First-principles data

Within r²SCAN, the (111) surface of ordered GaSb0.25P0.75 [P-43m] (remark: may be polar) is found to have a surface energy of 0.95 J/m^2.